cobalt germanide Co3Ge (Pm-3m) | DFT (PBEsol) | lowest optical phonon at the zone centre (negative if imaginary) 164.5 cm⁻¹
intermetallic TaNb2Au6Pb3 (Cmmm) | DFT (PBEsol) | lowest optical phonon at the zone centre (negative if imaginary) 20.06 cm⁻¹
IF3 (iodine(III) fluoride) (Cmc21), external pressure of 4 GPa | PET-MAD-S 1.6+D3(BJ) (machine-learned potential) (remark: doubtful: this method may have relaxed the cell to another structure than the given one) | lowest optical phonon at the zone centre (negative if imaginary) 52.75 cm⁻¹
CdSe3TeZn3 (P3m1), uniaxially strained by -0.75% along [11-20] | Stillinger-Weber (force field) | lowest optical phonon at the zone centre (negative if imaginary) 44.54 cm⁻¹